| Compound | System | Functional | Remark | log10 k_des (k_des in s⁻¹) for the gaseous product at 250 °C | log10 of the reactive uptake coefficient at 250 °C |
|---|---|---|---|---|---|
| bare TiN(100) | reaction C4H7O2* + H2 → nPrCOOH + H* at a full inhibitor layer of butanoic acid (bound by nPrCOOH → C4H7O2* + ½ H2; 5.6 per nm²), 1.78 nm² cell, gas at 10 Pa | transition-state theory on r²SCAN+rVV10 | this method missed its lab check on layers' densities and losses; other bonds change too | 5.7 | -27.3 |